DFT results

Formula; Symmetry; Theory; Remark; Energy per atom referenced to the R3m structure [meV atom⁻¹]
Mg2 Se1 Te1; R-3m; DFT (LDA); doubtful: it includes the strain energy of another functional's geometry; -19.17